Q: What does GGA-PBEsol give for GeSi9 (I-4m2) (-0.8% uniaxial strain along [100]) (remark: doubtful)?
A: The mean electron mass is 0.26 m_e.

Q: What does GGA-PBEsol give for half-Heusler titanium cobalt antimonide (F-43m, #216) (2 GPa)?
A: The mean electron mass is 2.04 m_e.